First-principles data

| Compound | Symmetry | Method | Result |
|---|---|---|---|
| CrRb2Se2 | Ibam, #72 | r2SCAN+rVV10 | rubidium 4p occupation number per atom 6.0; rubidium 4p band centre (filled states only, valence band top at zero) -11.83 eV; chromium 3d occupation number per atom 4.8; chromium 3d band centre (filled states only, valence band top at zero) -1.46 eV; selenium 4p occupation number per atom 5.1; selenium 4p band centre (filled states only, valence band top at zero) -2.57 eV |
| AgMg6La | R-3m, #166 | DFT (r2SCAN) | lanthanum 5d occupation number per atom 3.2; normalized first moment of the occupied La 5d projected density of states about EF -1.05 eV; lanthanum 4f occupation number per atom 0.1; normalized first moment of the occupied La 4f projected density of states about EF -0.78 eV; silver 4d occupation number per atom 9.9; normalized first moment of the occupied Ag 4d projected density of states about EF -5.14 eV |
| AgCuZnGeTe4 | I-4 | r2SCAN+rVV10 | germanium 4s occupation number per atom 1.5; normalized first moment of the occupied Ge 4s projected density of states about EF -9.77 eV; germanium 4p occupation number per atom 2.4; tellurium 5s occupation number per atom 1.8; normalized first moment of the occupied Te 5s projected density of states about EF -11.76 eV; tellurium 5p occupation number per atom 4.6 |
| V3W2 | C2/m | DFT (r2SCAN) | vanadium 3d occupation number per atom 3.9; normalized first moment of the occupied V 3d projected density of states about EF -1.47 eV; tungsten 5d occupation number per atom 5.1; normalized first moment of the occupied W 5d projected density of states about EF -2.28 eV |
| C4H16N2O10 | P-1 | r2SCAN+rVV10 | carbon 2p occupation number per atom 2.3; carbon 2p band centre (filled states only, valence band top at zero) -5.74 eV; hydrogen 1s occupation number per atom 0.4; hydrogen 1s band centre (filled states only, valence band top at zero) -6.61 eV; oxygen 2p occupation number per atom 4.6; oxygen 2p band centre (filled states only, valence band top at zero) -3.70 eV |
| Sr3AsBrCl2 | P4/mmm, #123 | r2SCAN+rVV10 | arsenic 4s occupation number per atom 1.8; arsenic 4s band centre (filled states only, valence band top at zero) -9.02 eV; arsenic 4p occupation number per atom 5.1; arsenic 4p band centre (filled states only, valence band top at zero) -0.93 eV; bromine 4p occupation number per atom 5.8; bromine 4p band centre (filled states only, valence band top at zero) -4.13 eV |
| K2LiCrCl6 | P-3m1 | r2SCAN+U+rVV10 | potassium 3p occupation number per atom 6.0; potassium 3p band centre (filled states only, valence band top at zero) -11.67 eV; chromium 3d occupation number per atom 4.5; chromium 3d band centre (filled states only, valence band top at zero) -1.85 eV; chlorine 3p occupation number per atom 5.6; chlorine 3p band centre (filled states only, valence band top at zero) -1.60 eV |
| Pu3Rb4O10 | P21/c, #14 | r2SCAN+U | oxygen 2p occupation number per atom 4.6; oxygen 2p band centre (filled states only, valence band top at zero) -3.19 eV |
| YbFrI3 | Cmcm, #63 | r2SCAN+rVV10 | ytterbium 5d occupation number per atom 1.5; ytterbium 4f occupation number per atom 14; ytterbium 4f band centre (filled states only, valence band top at zero) -0.05 eV; iodine 5p occupation number per atom 5.4; iodine 5p band centre (filled states only, valence band top at zero) -4.25 eV |
| CoGeO3 (cobalt metagermanate) | R-3, #148 | r2SCAN+U | oxygen 2p occupation number per atom 5.1; oxygen 2p band centre (filled states only, valence band top at zero) -3.45 eV |
| BiPtBa2N | P4/mmm, #123 | r2SCAN+rVV10 | bismuth 6p occupation number per atom 4.4; normalized first moment of the occupied Bi 6p projected density of states about EF -1.54 eV; nitrogen 2p occupation number per atom 4.3; normalized first moment of the occupied N 2p projected density of states about EF -4.49 eV |
| GaAg3Y | Pmmn, #59 | DFT (r2SCAN) | yttrium 4d occupation number per atom 2.2; normalized first moment of the occupied Y 4d projected density of states about EF -2.37 eV; silver 4d occupation number per atom 9.8; normalized first moment of the occupied Ag 4d projected density of states about EF -5.15 eV; gallium 4s occupation number per atom 1.4; normalized first moment of the occupied Ga 4s projected density of states about EF -6.62 eV |